Simulation summary

monoclinic intermetallic Ba₂IrAu (space group P2₁/m) by DFT (r2SCAN) => partial DOS of Ba 5d states at EF per eV and Ba atom 0.67, partial DOS of Ir 5d states at EF per eV and Ir atom 0.62, partial DOS of Au 5d states at EF per eV and Au atom 0.031
triclinic Ca₆Mg₅Al₂Si₁₁O₃₆ (space group P1) by DFT (r2SCAN) => average Bader volume per Ca atom 11.5 Å3, average Bader volume per Mg atom 4.5 Å3, average Bader volume per Al atom 3.4 Å3, average Bader volume per Si atom 2.8 Å3, average Bader volume per O atom 14.6 Å3
orthorhombic gadolinium tungstate (space group Pbcn) by DFT (r2SCAN) => m*h,∥c 20 m0, mh* (∥ b) 36 m0, effective mass of holes in the a direction 43 m0
monoclinic C₇H₁₃CoN₆ (space group P2₁/m) by r2SCAN+rVV10 => 1s orbital population per H atom (occupied states) 0.6, occupied H 1s band center relative to the valence band maximum -5.24 eV